clean Cu(111), reaction Ru(tmm)(CO)3 → Ru(tmm)(CO)2* + CO* (Ru(tmm)(CO)3 = tricarbonyl(trimethylenemethane)ruthenium) at a full inhibitor layer of 1-octanethiol (bound by OctSH → C8H17S* + ½ H2; 6.1 per nm²), surface cell area 1.48 nm², p = 10 Pa; transition-state theory on r2SCAN+rVV10 (remark: not checked against measurements; a surface atom is drawn up, over an unknown barrier; an inhibitor lifts off the surface, over an unknown barrier; from a constrained structure, not a true saddle; includes a rearrangement of the surface; the final products' energy is unknown; the inhibitors move aside, over an unknown barrier; with estimated vibrations); log10(r_net / s⁻¹) per site at 150 °C, competing reactions neglected: -64.2; log10(r_net / s⁻¹) per site at 250 °C, competing reactions neglected: -52.0; log10(r_net / s⁻¹) per site at 350 °C, competing reactions neglected: -43.8
dehydrated amorphous SiO2 with 1.4 free OH groups per nm² and strained, exposed Si atoms, reaction PH2(tBu) → C4H10P* + H* (by P-H scission, with the H going to the surface's O, opening one of the surface's Si-O bonds; PH2(tBu) = (tert-butyl)phosphine), surface cell area 1.45 nm², p = 10 Pa; transition-state theory on rev-vdW-DF2//r2SCAN+rVV10 (remark: this method missed its lab check on sticking probabilities; one patch of a glass that a learned potential made; the product can fall back, so it assumes a further step that takes 1 s; the slab has a lower form); log10(r_net / s⁻¹) per site at 150 °C, competing reactions neglected: 0.2; log10(r_net / s⁻¹) per site at 250 °C, competing reactions neglected: -2.3; log10(r_net / s⁻¹) per site at 350 °C, competing reactions neglected: -4.0; log10(r_net / s⁻¹) per site at 450 °C, competing reactions neglected: -5.2
β-Si3N4(0001) with 6.0 OH and 6.0 NH per nm², reaction EtOH → OEt* + H* (by O-H scission, opening one of the surface's Si-N bonds; EtOH = ethanol), 1.50 nm² cell, gas at 10 Pa; transition-state theory on HSE06-D3(BJ)//r2SCAN+rVV10 (remark: r2SCAN+rVV10 missed its lab check on sticking probabilities; the product can fall back, so it assumes a further step that takes 1 s; the slab has a lower form; with estimated vibrations); log10(r_net / s⁻¹) per site at 150 °C, competing reactions neglected: -19.0; log10(r_net / s⁻¹) per site at 250 °C, competing reactions neglected: -17.0; log10(r_net / s⁻¹) per site at 350 °C, competing reactions neglected: -16.4; log10(r_net / s⁻¹) per site at 450 °C, competing reactions neglected: -15.9
clean TiN(100), reaction Ru(tmm)(CO)3 → Ru(tmm)(CO)2* + CO* (Ru(tmm)(CO)3 = tricarbonyl(trimethylenemethane)ruthenium) at a full inhibitor layer of pyridine (bound by pyridine → C5H4N* + ½ H2; 4.5 per nm²), surface cell area 1.78 nm², p = 10 Pa; transition-state theory on optB88-vdW//r2SCAN+rVV10 (remark: not checked against measurements; a by-product's leaving isn't counted; an unconfirmed saddle; its electronic state is in doubt; the product can fall back, so it assumes a further step that takes 1 s; the top may be a constrained point on the way into the layer; with estimated vibrations); log10(r_net / s⁻¹) per site at 150 °C, competing reactions neglected: -23.4; log10(r_net / s⁻¹) per site at 250 °C, competing reactions neglected: -21.6; log10(r_net / s⁻¹) per site at 350 °C, competing reactions neglected: -20.3
clean Ru(0001), reaction [C2H3O2]* + Hf(NEtMe)4 → NEtMe* + [C2H3O2]Hf(NEtMe)3* (Hf(NEtMe)4 = tetrakis(ethylmethylamido)hafnium) at a full inhibitor layer of acetic acid (bound by AcOH → C2H3O2* + ½ H2; 7.6 per nm²), surface cell area 1.57 nm², p = 10 Pa; transition-state theory on r2SCAN+rVV10 (remark: not checked against measurements; a surface atom is drawn up, over an unknown barrier; from a constrained structure, not a true saddle; the final products' energy is unknown; with estimated vibrations); log10(r_net / s⁻¹) per site at 150 °C, competing reactions neglected: -73.9; log10(r_net / s⁻¹) per site at 250 °C, competing reactions neglected: -61.1; log10(r_net / s⁻¹) per site at 350 °C, competing reactions neglected: -52.4
clean Mo(110), reaction Ru(EtCp)2 → C14H17Ru* + H* (by C-H scission; Ru(EtCp)2 = bis(ethylcyclopentadienyl)ruthenium) at a full inhibitor layer of butanal (bound by butanal → C4H7O* + ½ H2; 5.9 per nm²), surface cell area 1.54 nm², p = 10 Pa; transition-state theory on optB88-vdW//r2SCAN+rVV10 (remark: not checked against measurements; a higher saddle may lie on the way; assumes that the H is carried off; the inhibitors move aside, over an unknown barrier; with estimated vibrations); log10(r_net / s⁻¹) per site at 150 °C, competing reactions neglected: -27.4; log10(r_net / s⁻¹) per site at 250 °C, competing reactions neglected: -22.5; log10(r_net / s⁻¹) per site at 350 °C, competing reactions neglected: -19.1
amorphous Al2O3 with 7.2 OH per nm², reaction O-H* + MoCl5 → O-MoCl4* + HCl at a full inhibitor layer of butanoic acid (bound by nPrCOOH + OH* → C4H7O2* + H2O; 4.5 per nm²), less one molecule per cell,, 1.11 nm² cell, gas at 10 Pa; transition-state theory on optB88-vdW//r2SCAN+rVV10 (remark: not checked against measurements; a surface atom is drawn up, over an unknown barrier; an unconfirmed saddle; one patch of a glass that a learned potential made; the reference layer relaxed to a lower form; the separated products may be too high; the slab has a lower form; with estimated vibrations); log10(r_net / s⁻¹) per site at 250 °C, competing reactions neglected: -5.7; log10(r_net / s⁻¹) per site at 400 °C, competing reactions neglected: -3.0; log10(r_net / s⁻¹) per site at 550 °C, competing reactions neglected: -2.4
amorphous HfO2 with 6.7×10¹⁴ OH/cm², reaction Hf(NMe2)4 → HfC8H24N4(H)* (in which the surface's O-H bond parts, with what it took from the surface in brackets; Hf(NMe2)4 = tetrakis(dimethylamido)hafnium) at a full inhibitor layer of bis(dimethylamino)dimethylsilane (bound by SiMe2(NMe2)2 + H* → SiC4H12N* + C2H7N; 1.7 per nm²), surface cell area 1.19 nm², p = 10 Pa; transition-state theory on rev-vdW-DF2//r2SCAN+rVV10 (remark: not checked against measurements; a product has no bond to the surface, and might desorb; one patch of a glass that a learned potential made; the product can fall back, so it assumes a further step that takes 1 s; with estimated vibrations); log10(r_net / s⁻¹) per site at 150 °C, competing reactions neglected: -21.6; log10(r_net / s⁻¹) per site at 250 °C, competing reactions neglected: -21.5; log10(r_net / s⁻¹) per site at 350 °C, competing reactions neglected: -21.4
clean W(110), reaction HfCl4 → HfCl3* + Cl* at a full inhibitor layer of isopropanol (bound by iPrOH → C3H7O* + ½ H2; 4.0 per nm²), surface cell area 1.48 nm², p = 10 Pa; transition-state theory on optB88-vdW//r2SCAN+rVV10 (remark: not checked against measurements; from a constrained structure, not a true saddle; the inhibitors move aside, over an unknown barrier; the product can fall back, so it assumes a further step that takes 1 s; the top may be a constrained point on the way into the layer; with estimated vibrations); log10(r_net / s⁻¹) per site at 150 °C, competing reactions neglected: -8.0; log10(r_net / s⁻¹) per site at 250 °C, competing reactions neglected: -7.7; log10(r_net / s⁻¹) per site at 350 °C, competing reactions neglected: -8.7